DFT results

PBEsol gives K2NiF6 (potassium nickel fluoride) (Fm-3m) a calculated smallest direct gap of 1.740 eV.
r2SCAN-L predicts that neutral Hf_i in Hf-Zr-Pd compound HfZr2Pd (P4/mmm) (32-atom cell, chemical potentials of the pure elements) (remark: doubtful: it includes the strain energy of another functional's geometry) has a defect formation energy of 4.30 eV.
PBEsol gives the Pt-Pd-Co-Ni compound Pt5PdCo2Ni4 (Imm2) a density of states within about 0.4 eV of the Fermi level of 1.331 states/eV per atom, a spin polarisation near the Fermi level of -43.40 % and a largest spin moment on one atom of 1.954 μB.
r2SCAN+D3(BJ) gives neutral C_i in Hf5ZrN6 (hafnium zirconium nitride) (Cm) (36-atom cell, chemical potentials of the pure elements) a defect formation energy of 4.73 eV.
r2SCAN gives the (010) facet of Pd2NiTe2 (palladium nickel telluride) (Ibam) (film 16.9 angstroms in thickness) a mean distance to the nearest neighbour of 2.585 Å, a distance between the film's outermost nuclei of 14.90 Å and a shortest distance between two atoms of 2.523 Å.
PBEsol gives a neutral Hf vacancy (14-fold site) in Hf6VSb2 (P31m) (27-atom cell) a density of states within about 0.4 eV of the Fermi level of 0.783 states/eV per atom.
LDA gives Al_Ge (site 2 of 2) in Ge2Bi2Te5 (R3m) (1 out of 8) (remark: doubtful: the moment doesn't fit the electron count, so bands are partly filled on this k-mesh) a net spin moment of the cell of 0.578 μB and a largest spin moment on one atom of 0.137 μB.
r2SCAN+rVV10 predicts that neutral Va_Al (next to 4 Al, 2 Cu, 6 Ni and 2 Ti) in Ti-Ni-Cu-Al compound TiNi2CuAl2 (Amm2) (24-site supercell) has a density of states within about 0.4 eV of the Fermi level of 0.599 states/eV per atom.